DFT results

formula  system  method  mh* (harmonic average over directions) [mₑ]
SnSSe  nanosheet  PBEsol  0.408